Computed values

Crystal & Case & Method & Remark & Effective correlation energy U (charge -1) [eV] \\
\hline
near-interface Sn_Si in the Si₄O₅N₂/Si(001) system & at a depth of 1.2 Å in amorphous Si₄O₅N₂ from interface 2, with 1 N and 3 O nearest neighbors & HSE06 & one site in one model; includes a wider rearrangement of the stack; this method missed its lab check & -2.35 \\